Crystal & Symmetry & System & Theory & Remark & Result \\
\hline
Cl-terminated Si(100)-(2×1), one Cl per surface dimer atom & - & reaction PCl3 → PCl2* + Cl* (opening one of the surface's Si-Si bonds), 1.18 nm² cell, gas at 10 Pa & transition-state theory on HSE06-D3(BJ)//r2SCAN+rVV10 & r2SCAN+rVV10 missed its lab check on sticking probabilities; the product can fall back, so it assumes a further step that takes 1 s & log10 of the net rate per site in s⁻¹ at 150 °C, for this reaction in the absence of competing ones -25.7; log10 of the net rate per site in s⁻¹ at 250 °C, for this reaction in the absence of competing ones -23.3; log10 of the net rate per site in s⁻¹ at 350 °C, for this reaction in the absence of competing ones -21.7; log10 of the net rate per site in s⁻¹ at 450 °C, for this reaction in the absence of competing ones -20.5 \\
unsupported 2-cation-layer slab model of the brookite TiO2 (210) surface & - & indexed on a 9.2 × 5.4 × 5.1 Å cell, bare & one-shot HSE06 on r2SCAN+rVV10 orbitals and geometries & this method missed its lab check; the k-mesh can miss a band edge & average bulk-referenced IP of the two surfaces 7.97 eV \\
transition state of the gas-phase protolysis TiCpCl3 + CH3OH → Ti(CH3O)CpCl2 + HCl & - & singlet path & ωB97X-D3(BJ) & - & magnitude of the imaginary wavenumber 289 cm⁻¹; net Hirshfeld charge on the first reactant moiety -0.09 e \\
a-Ta2O5 slab with 4.7 surface OH per nm² & - & MoO2Br2 adsorbed, 1.27 nm² cell & transition-state theory on optB88-vdW//r2SCAN+rVV10 & not checked against measurements; includes a surface proton's move; one patch of a glass that a learned potential made; the slab has a lower form & Ea(molecular desorption, 250 °C) in the Arrhenius rate law 1.38 eV; base-10 logarithm of the rate constant for desorption of the intact molecule in s⁻¹ at 150 °C 2.1; base-10 logarithm of the rate constant for desorption of the intact molecule in s⁻¹ at 250 °C 5.3; base-10 logarithm of the rate constant for desorption of the intact molecule in s⁻¹ at 350 °C 7.4; base-10 logarithm of the rate constant for desorption of the intact molecule in s⁻¹ at 450 °C 8.9 \\
elementary step CCCHCCF2* + * → CCCHCCF* + F* on θ-CuAl2(001) with Al termination & - & - & harmonic transition-state theory on optB88-vdW//rev-vdW-DF2 & the same calculation in rev-vdW-DF2 missed its lab check on barriers & log10 of the forward rate coefficient in s⁻¹ at 200 °C 10.3; log10 of the forward rate coefficient in s⁻¹ at 300 °C 10.7; log10 of the forward rate coefficient in s⁻¹ at 400 °C 11.0; log10 of the reverse rate constant in s⁻¹ at 300 °C, per site at unit coverages -8.8 \\
C & Fd-3m & N on C's site next to a vacancy of C, charge -1, spin 1, about C3v symmetry, nucleus: C with 4 C at 1.50 to 1.56 Å, 1.5 Å from the atom with the most spin, mean of 6 alike & r2SCAN on HSE06 geometries & in a test radical the isotropic part was over 25% off the all-electron value & ¹³C Fermi contact term a -7.15 MHz; dipolar part of the ¹³C hyperfine interaction, (A∥ − A_iso)/2 1.06 MHz \\
an extra Mg atom in amorphous LaAlO3 & - & mean over cells' lowest sites & DD-PBE0 on r2SCAN geometries & not checked against measurements; a learned potential made the glass; charge or spin leaves the guest in some cells; a charge between them is left out, as it didn't stay on the guest & (2+/0) CTL above the VBM 5.29 eV \\
orthorhombic Nb5B6 (niobium boride) & Cmmm & r2SCAN structure, axes a < c < b & HSE & - & average Fermi velocity 7.38 ×10⁵ m/s \\
monoclinic ordered Sc0.125Al0.875N & Cm & Zn incorporated on the Al sublattice (Zn_Al), an ordered alloy, on the 2a site with 4 N neighbours at a mean 1.91 Å, in the growth that favours it most, with chemical potentials relative to the elements of 0 eV for Zn and -2.23 eV for Al & r2SCAN with HSE06 band edges & the host itself is unstable; the chemical potentials are unsure; not checked against measurements & E_f(q = +1, EF = E_VBM) 2.49 eV; E_f(q = -1, EF = E_VBM) 3.61 eV; E_f(q = -2, EF = E_VBM) 9.52 eV; defect formation energy with EF halfway between the VBM and CBM 0.94 eV \\
wurtzite AlN & - & La incorporated on the Al sublattice (La_Al), neutral, 1e20 defects/cm³, averaged over directions & HSE06 (partly with r2SCAN force constants) + T-matrix and Boltzmann transport & the same calculation in r2SCAN missed its lab check; from a small supercell, whose images affect the defect strongly & lattice thermal conductivity at 300 K with defect scattering from the mass difference only 132 W/(m·K); lattice thermal conductivity κL at 300 K including only the force-constant perturbation of the defect 140 W/(m·K) \\
bare Ru(0001) surface & - & reaction Ru(EtCp)2 → C14H17Ru* + H* (by C-H scission; Ru(EtCp)2 = bis(ethylcyclopentadienyl)ruthenium) at a full inhibitor layer of butylamine (bound by BuNH2 → C4H10N* + ½ H2; 2.5 per nm²), 1.57 nm² cell, gas at 10 Pa & transition-state theory on rev-vdW-DF2//r2SCAN+rVV10 & not checked against measurements; an unconfirmed saddle; with estimated vibrations & Arrhenius activation energy referenced to the adsorbed state at 250 °C 0.81 eV; log10 k_fwd (k_fwd in s⁻¹, adsorbed reactant) at 250 °C 5.0; lg(k_rev/s⁻¹), T = 250 °C 6.0; log10 γ (γ = reaction probability per collision) at 250 °C -7.0 \\
SiH2N(C(CH3)(NCH3))(CH3) surface species on cobalt (0001) & - & - & rev-vdW-DF2 & - & shortest adsorbate-to-substrate N–Co bond distance 2.01 Å; shortest adsorbate-to-substrate Si–Co bond distance 2.21 Å; shortest adsorbate-to-substrate H–Co bond distance 1.63 Å; maximum C–N bond distance in the adsorbate 1.48 Å; C–C bond length in the adsorbate 1.50 Å; intra-adsorbate N–Si bond length 1.90 Å \\